Mo2Y2O7 pyrochlore, +1.6% strain applied along the [001] axis by GGA-PBEsol -> density of states within about 0.4 eV of the Fermi level 0.303 states/eV per atom, spin polarisation near the Fermi level 84.10 %, largest spin moment on one atom 1.077 μB, energy relative to the unstrained cell 2.228 meV/atom, uniaxial stress, positive in tension 3.848 GPa
Co3Ni in P-6m2, +0.5% biaxial strain in the (0001) plane by LDA -> net magnetic moment 1.31 μB/atom
NbBi2KO6 in C2/m by SevenNet-0 (machine-learned potential) (remark: without LO-TO splitting) -> highest zone-center phonon frequency 786 cm-1
PF3 in P63 by DD-r2SCANH -> calculated smallest direct gap 11.01 eV